[HSE06] cubic CoPd7 [Fm-3m], neutral V_Pd center (next to 12 Pd), 32-atom simulation cell, Pd-rich chemical potentials (remark: doubtful: it includes the strain energy of another functional's geometry): defect formation energy = 1.8 eV
[MACE-MPA-0 (machine-learned potential)] trigonal CdZn7S7Se [P3m1], neutral V_S center (site 4 of 7), 48-atom supercell, referenced to the pure elements: defect formation energy = 4.0 eV
[HSE06] LaAs5 [P21/m], neutral La vacancy, 36-atom cell, As-rich (remark: doubtful: it includes the strain energy of another functional's geometry): defect formation energy = 1.7 eV
[r2SCAN] tetragonal ZrIrPt2 [P4/mmm], neutral N_i center, 32-atom supercell, referenced to the pure elements: defect formation energy = 2.0 eV
[LDA] tetragonal VCuGa2 [P4/mmm], neutral Vac_Cu center, 32-atom supercell, referenced to the pure elements (remark: doubtful: it includes the strain energy of another functional's geometry): defect formation energy = 0.9 eV
[vdW-DF2] orthorhombic La3AgN [Cmcm], neutral V_La center (14-fold site), 30-atom supercell, referenced to the pure elements (remark: doubtful: it includes the strain energy of another functional's geometry): defect formation energy = 0.9 eV
[HSE06] Sn4Ge3 [P1], neutral Ge vacancy (site 6 of 6), 28-atom cell, Sn-rich (remark: doubtful: it includes the strain energy of another functional's geometry): defect formation energy = 2.3 eV
[LDA] tetragonal Zr2NiAl8 [P4/mmm], neutral V_Al center (site 2 of 3), 33-atom supercell, referenced to the pure elements (remark: doubtful: it includes the strain energy of another functional's geometry): defect formation energy = 1.4 eV